First-principles data

surface reaction CHC_ads → CH_ads + C_ads over Cu(111) | harmonic transition-state theory on rev-vdW-DF2 (remark: this method missed its lab check on barriers; the saddle has no imaginary mode on a rigid slab) | log₁₀ of the forward rate constant k_f (s⁻¹) at 200 °C -16.5 | log₁₀ of the forward rate constant k_f (s⁻¹) at 300 °C -11.5 | log₁₀ of the forward rate constant k_f (s⁻¹) at 400 °C -7.9 | log10 of the reverse rate constant in s⁻¹ at 300 °C, per site at unit coverages 10.1
dissociation step C2(a) → 2 C(a) on Al3Ta(110) with an outermost Al layer | harmonic transition-state theory on rev-vdW-DF2 (remark: this method missed its lab check on barriers; a much lower path may exist) | log₁₀ of the forward rate constant k_f (s⁻¹) at 200 °C -10.6 | log₁₀ of the forward rate constant k_f (s⁻¹) at 300 °C -6.4 | log₁₀ of the forward rate constant k_f (s⁻¹) at 400 °C -3.5 | log10 of the reverse rate constant in s⁻¹ at 300 °C, per site at unit coverages 4.3
amorphous oxide with a metal composition of In:Ga:Zn = 2:1:2, O atom (bonded to 3 In; 3.73 Å from the defect) at interstitial H (charge -1; as a hydroxyl; nearest metals In at 2.6 Å, In at 2.6 Å, Zn at 2.7 Å, Zn at 2.8 Å and Zn at 3.0 Å) | r²SCAN (remark: such values missed their lab check; a learned potential made the glass; it may ionize in a larger cell; metals trap two of the electrons, and in HSE06 such forms are almost never as stable as charge +1; includes a lasting rearrangement of the glass) | oxygen-17 quadrupolar coupling C_Q 6.08 MHz | electric field gradient asymmetry parameter 0.24
P6_3mc ZnS, stress-free, single domain | LDA (remark: not checked against measurements) | elastic constant C11 137 GPa | elastic constant C12 66 GPa | elastic constant C13 51 GPa | elastic constant C33 164 GPa | elastic constant C44 31 GPa